DFT results

Q: What does PBEsol at r²SCAN's lattice give for a Mg–H defect pair (Mg_{Ga}–Hᵢ) in zinc-blende gallium phosphide (charge state 0, Cs symmetry) (remark: the cell may be too small)?
A: The d(H–P) at the defect (64-atom host supercell, 1 k-point) is 1.445 Å and the d(Mg–H) at the defect (64-atom host supercell, 1 k-point) is 1.928 Å.